Computed values

crystal & case & method & remark & result \\
\hline
reaction chd* → cyclo[CH2CHCHCHCHCH]* + H* on Mo(110) precovered with 1.8 CH2CHCHCH2 per nm² & 1.12 nm² cell, chd: 1,3-cyclohexadiene & RPBE//rev-vdW-DF2 & the layer has a lower arrangement that the search missed & Ea from the adsorbed reactant 0.24 eV; transition-state energy relative to that on the clean surface, both referenced to the gas phase 0.36 eV \\
elementary step cyclo[C(CH3)CH(O)CHCHCH]* → cyclo[C(CH3)CH(O)CHCCH]* + H* on the Ir(100) surface & - & optB88-vdW//rev-vdW-DF2 & the same calculation in rev-vdW-DF2 missed its lab check & Ea from the adsorbed reactant 0.95 eV \\
the reaction HF* → F* + H* on Al/Ru-terminated RuAl(110) & - & optB88-vdW//rev-vdW-DF2 & the same calculation in rev-vdW-DF2 missed its lab check & Ea from the adsorbed reactant 0.20 eV; apparent activation barrier, referenced to the gas-phase reactant -0.08 eV \\
the reaction CHCC(O)CHCHCC* → CHCCCHCHCC* + O* on Rh(100) & - & RPBE//rev-vdW-DF2 & - & Ea from the adsorbed reactant 1.34 eV \\
elementary step Ru(cyclo[CH2CHCHCHCHCH])(CO)3(ads) → Ru(CO)3(ads) + cyclo[CH2CHCHCHCHCH](ads) on the Ru(10-11) surface & - & r2SCAN+rVV10//rev-vdW-DF2 & the same calculation in rev-vdW-DF2 missed its lab check; an adsorbate's ring lies on the surface, and has nearly left its metal; the barrier may be too low, as DFT didn't follow the whole path; the barrier may be far too high, as the path may not begin at the reactant's lowest pose & Ea from the adsorbed reactant 0.60 eV \\
the reaction Al(Me-amd)Cl* → Al(Me-amd)* + Cl* on Al/Cu-terminated η2-CuAl(001) (axes b < c < a) & Me-amd: N,N'-dimethylacetamidinate & r2SCAN+rVV10//rev-vdW-DF2 & the same calculation in rev-vdW-DF2 missed its lab check & Ea from the adsorbed reactant 1.36 eV \\
dissociative step HfI → Hf + I with all species adsorbed on Hf/N-terminated HfN(100) & - & RPBE//rev-vdW-DF2 & - & Ea from the adsorbed reactant 0.48 eV \\
reaction NiCp2* → Ni(Cp)* + (Cp)* on Ni/Si-terminated NiSi(111) precovered with 2.6 H per nm² & 1.54 nm² cell & RPBE//rev-vdW-DF2 & DFT didn't follow the whole path & Ea from the adsorbed reactant 1.55 eV \\